We ran r2SCAN meta-GGA on TaW [Fd-3m] and found that its magnetic moment per atom is 0.0 μB per atom.
We ran r²SCAN+rVV10 on MgSb4Se7 [P-3m1] and found that its magnetic moment per atom is 0.0 μB per atom.
We ran r²SCAN+rVV10 on ordered Mg0.75Cd0.25S [P-43m] and found that its magnetic moment per atom is 0.0 μB per atom.
When Zr5Re [C2/m] is calculated with r2SCAN meta-GGA, the magnetic moment per atom is 0.0 μB per atom.
We ran r²SCAN+rVV10 on Ge3TeSe2 [P-3m1] and found that its magnetic moment per atom is 0.0 μB per atom.
When In2Te [P-3m1] is calculated with HSE06+D3, the magnetic moment per atom is 0.0 μB per atom.
When AgZnInTe3 [C2221] is calculated with r²SCAN+rVV10, the magnetic moment per atom is 0.0 μB per atom.
We ran r2SCAN meta-GGA on Nd7Pt3 [P63mc] (remark: 4f moments left out) and found that its magnetic moment per atom is 0.0 μB per atom.
We ran r²SCANh on Sr6CaSn(BO3)6 [R-3] and found that its magnetic moment per atom is 0.0 μB per atom.
When LaBi [Fm-3m] is calculated with r2SCAN meta-GGA, the magnetic moment per atom is 0.0 μB per atom.
We ran r2SCAN meta-GGA on V7Pd [I4/mmm] and found that its magnetic moment per atom is 0.0 μB per atom.
We ran HSE06+D3 on Sn5Te6 [R-3m] and found that its magnetic moment per atom is 0.0 μB per atom.
When Ho3O2Se [P-3m1] is calculated with r2SCAN meta-GGA (remark: 4f moments left out), the magnetic moment per atom is 0.0 μB per atom.
When Cu2MgSiSe3S [Cm] is calculated with HSE06 hybrid DFT, the magnetic moment per atom is 0.0 μB per atom.
When Cu4Au3Al2 [P-1] is calculated with r2SCAN meta-GGA, the magnetic moment per atom is 0.0 μB per atom.
We ran r2SCAN meta-GGA on Li2CaSiO4 [I-42m] and found that its magnetic moment per atom is 0.0 μB per atom.
When ordered AuIn0.5Ga0.5O2 [P-3m1] is calculated with HSE06 hybrid DFT, the magnetic moment per atom is 0.0 μB per atom.
We ran r²SCANh on La2Be2O5 [C2/c] and found that its magnetic moment per atom is 0.0 μB per atom.
We ran r²SCAN+U on Na2Ni3(PO4)2(OH)2 [C2/m] and found that its magnetic moment per atom is 0.0 μB per atom.
We ran r2SCAN meta-GGA on MgMnN2 [R-3m] and found that its magnetic moment per atom is 0.0 μB per atom.
When Y2Se5 [Cmcm] is calculated with r²SCAN+rVV10, the magnetic moment per atom is 0.0 μB per atom.
When Tl2GeS3 [P-1] is calculated with r2SCAN meta-GGA, the magnetic moment per atom is 0.0 μB per atom.
When Li3PS4 [I-42m] is calculated with r2SCAN meta-GGA, the magnetic moment per atom is 0.0 μB per atom.
We ran r2SCAN meta-GGA on Fe3AlC [R-3m] and found that its magnetic moment per atom is 0.0 μB per atom.
When LaYO3 [P3m1] is calculated with r2SCAN meta-GGA, the magnetic moment per atom is 0.0 μB per atom.
We ran r2SCAN meta-GGA on Sc6SeS3 [P21/m] (remark: the magnetic order is undecided) and found that its magnetic moment per atom is 0.1 μB per atom.
When Mn2Fe3Ga3 [Pmmm] is calculated with r2SCAN meta-GGA, the magnetic moment per atom is 1.7 μB per atom.
When mullite-type Bi2Ga4O9 is calculated with r2SCAN meta-GGA, the magnetic moment per atom is 0.0 μB per atom.
When CaCo2F6 [P-31m] is calculated with r²SCAN+U (remark: the magnetic order is undecided), the magnetic moment per atom is 0.7 μB per atom.
When CsCl-type RhGa is calculated with r2SCAN meta-GGA, the magnetic moment per atom is 0.0 μB per atom.
When Ba2PdSn3 [P6/mmm] is calculated with r2SCAN meta-GGA, the magnetic moment per atom is 0.0 μB per atom.
We ran r2SCAN meta-GGA on ThCo2Ga3 [P6/mmm] and found that its magnetic moment per atom is 0.3 μB per atom.